* HfZr3O (C2/m): r2SCAN meta-GGA formation energy -1.2 eV/atom
* magnesium vanadium oxide MgV4O9 (P4/n, #85): r2SCAN+U formation energy -2.5 eV/atom